Q: What does PBE give for tetragonal CrZrN2 in P4/mmm?
A: The net spin moment is 0.72 μ_B/atom.

Task: estimate the MACE-MPA-0 (machine-learned potential) result for monoclinic ordered Mg0.5Zn0.5O in C2/m (+2% uniaxial strain along [010]).
Answer: energy relative to the unstrained structure 2.725 meV atom⁻¹ and uniaxial stress σ (positive in tension) 4.285 GPa